Calculated properties

ordered Mg0.25Zn0.75Se in P-43m, no. 215, substitutional Ni impurity at the Zn site, alloy with ordered site occupancies by DD-RSH-CAM (remark: this method missed its lab check) -> only stable charge state 0.00 e